First-principles data

* RuTiZr (Imma): DFT (r2SCAN) real permittivity ε′ at 633 nm 1.4, imaginary part of the relative permittivity at 633 nm 27
* HfNi2Zr (Amm2): DFT (r2SCAN) real permittivity ε′ at 633 nm -0.39, imaginary part of the relative permittivity at 633 nm 21
* La2PdPt3Sb4 (P-4m2): DFT (r2SCAN) real permittivity ε′ at 633 nm 4.3, imaginary part of the relative permittivity at 633 nm 18
* GeLa4Pd12 (Im-3m): DFT (r2SCAN) real permittivity ε′ at 633 nm 9.5, imaginary part of the relative permittivity at 633 nm 15
* Ti6RhC4 (Cmcm): DFT (r2SCAN) real permittivity ε′ at 633 nm 5.7, imaginary part of the relative permittivity at 633 nm 17
* Ge4NbNi15 (P4/mmm): DFT (r2SCAN) real permittivity ε′ at 633 nm -12, imaginary part of the relative permittivity at 633 nm 28
* MoTaW6 (P4/mmm): DFT (r2SCAN) real permittivity ε′ at 633 nm 0.18, imaginary part of the relative permittivity at 633 nm 26
* ScZn3 (P63/mmc): DFT (r2SCAN) real permittivity ε′ at 633 nm -9.6, imaginary part of the relative permittivity at 633 nm 16
* Au2InTe (P4/mmm): DFT (r2SCAN) real permittivity ε′ at 633 nm -12, imaginary part of the relative permittivity at 633 nm 21
* Al2Ga6Zn (P-6m2): DFT (r2SCAN) real permittivity ε′ at 633 nm -59, imaginary part of the relative permittivity at 633 nm 13
* C20H20AsF6O4S8 (P-1): r2SCAN+rVV10 real permittivity ε′ at 633 nm 3.2, imaginary part of the relative permittivity at 633 nm 0.07
* Ta12W (R-3m): DFT (r2SCAN) real permittivity ε′ at 633 nm 0.64, imaginary part of the relative permittivity at 633 nm 35
* AgBa5Pt2 (I4/mcm): DFT (r2SCAN) real permittivity ε′ at 633 nm -2.3, imaginary part of the relative permittivity at 633 nm 8.6
* Sr2Ag3Sn4Ge (P-4m2): DFT (r2SCAN) real permittivity ε′ at 633 nm -0.14, imaginary part of the relative permittivity at 633 nm 15
* Cu2GeHgSe3Te (Cm): r2SCAN+rVV10 real permittivity ε′ at 633 nm 7.4, imaginary part of the relative permittivity at 633 nm 7.4
* Ca4Pd3Ag (Pmm2): DFT (r2SCAN) real permittivity ε′ at 633 nm -7.1, imaginary part of the relative permittivity at 633 nm 13